Simulation summary

ligand swap between (COD)Pt(CH3)2 and GeH4 in the gas phase, forming (COD)PtH(CH3) + GeH3CH3, cod: 1,5-cyclooctadiene
functional: ωB97X-D3(BJ)
molar entropy of the transition structure for elementary step 2 of 2 on the singlet PES relative to the separated reactants (298 K, 1 bar): -167.7 J/(mol K)
ZPE correction to the TS enthalpy relative to the isolated reactants (singlet surface, step 2 of 2): 9.4 kJ mol⁻¹